1. BaSnS2 (P21/c), r2SCAN+rVV10 optimized structure: G0W0@r2SCAN computed Eg (direct) 2.95 eV; vs measured: band gap 2.4 eV (monoclinic)
2. alpha-ThSi2-type lanthanum disilicide: revPBE ΔEf -0.6 eV atom⁻¹; vs measured: formation enthalpy -44.4 kcal/mol, or -0.642 eV/atom (298 K)